First-principles data

Formula  Case  Functional  Remark  Reaction barrier measured from the adsorbed initial state [eV]  Transition state energy ETS referenced to the free reactants [eV]  Reverse barrier [eV]  Overall energy barrier (largest rise from any state to a later one) [eV]
amorphous SiO2 with 4.1 F per nm²  etch step (*O)3SiF + HCl(g) → (*O)2SiClF + *OH (HCl breaking the Si-O back bond), at the Si that starts bonded to F at 1.56, O at 1.61, O at 1.62 and O at 1.64 Å, whose 1.64 Å bond breaks, 1.45 nm² cell  rev-vdW-DF2//r²SCAN+rVV10  r2SCAN+rVV10 missed its lab check on barriers; one patch of a glass that a learned potential made; one site of one small amorphous model; the surface is metastable, as it has a lower form  1.42  1.15  1.84  1.42